{"formula": "SnCuDy(112̄0) surface", "sg": "P6₃mc", "case": "film 4.5 angstroms in thickness", "xc": "PBEsol", "surface energy [J/m^2]": 1.28}
{"formula": "Al₂InAs₃", "sg": "Pmn2₁", "case": "gallium-on-indium substitution, 1 out of 4", "xc": "HSE06", "computed widest gap in the density of states around E_F [eV]": 1.769, "computed highest occupied to lowest unoccupied eigenvalue gap [eV]": 1.769}
{"formula": "Pd₆Ge₂Sb", "sg": "P31m", "case": "lead-on-antimony substitution, 1 out of 6", "xc": "r2SCAN", "DOS near E_F (about ±0.4 eV) [states/eV per atom]": 0.207}
{"formula": "Ge₁₅C", "sg": "P1", "case": "neutral vacant germanium site (site 11 of 15), in the carbon-rich limit, using a cell of 32 atoms", "xc": "PBEsol", "remark": "doubtful: a label or description may not fit the structure that was computed", "formation energy E_f [eV]": 1.94}
{"formula": "ordered W₀.₅Mo₀.₅STe", "sg": "Pm", "xc": "r²SCAN+D3(BJ)", "cell parameter a [Å]": 5.805, "b-axis lattice constant [Å]": 3.350, "unit cell dimension c [Å]": 6.857, "mass per unit volume [g/cm^3]": 7.777, "average nearest-neighbour interatomic distance [Å]": 2.513, "lattice angle β of the conventional cell [deg]": 106.4}
{"formula": "NbTiCN(110) surface", "sg": "C2/m", "case": "film 7.8 angstroms in thickness", "xc": "HSE06", "computed VBM–CBM gap [eV]": 0.00}
{"formula": "Hf5In3", "case": "(110) film, about 11 Å thick ({100} on the underlying cubic axes), with Sn for the outermost In", "xc": "PBEsol", "average nearest-neighbour interatomic distance [Å]": 3.032, "thickness t measured between outermost atomic centres [Å]": 8.951, "distance from a substituted site to the nearest host atom in the film [Å]": 3.076}
{"formula": "Ta₂Ti(110) surface", "sg": "I4/mmm", "case": "film 13.9 angstroms in thickness", "xc": "r²SCAN+SOC", "work function Φ [eV]": 4.74}
{"formula": "Pb2MgCdSn2Se6", "sg": "C2", "xc": "mTASK", "harmonic mean of the directional hole effective masses [m_0]": 0.311, "median optical transition energy [eV]": 3.815}
{"formula": "Pd₂B(010) surface", "sg": "Pnnm", "case": "film 7.6 angstroms in thickness", "xc": "HSE06", "remark": "doubtful: it includes the strain energy of another functional's geometry", "surface energy [J/m^2]": 1.64}
{"formula": "La2Pd6B", "sg": "P-3m1", "case": "neutral Pd-on-La antisite, 27-atom cell", "xc": "r²SCAN+SOC", "DOS near E_F (about ±0.4 eV) [states/eV per atom]": 0.315}
{"formula": "In₄Pd₃Pt", "sg": "R3", "case": "neutral palladium self-interstitial, 32-site supercell", "xc": "r²SCAN+SOC", "DOS near E_F (about ±0.4 eV) [states/eV per atom]": 0.286}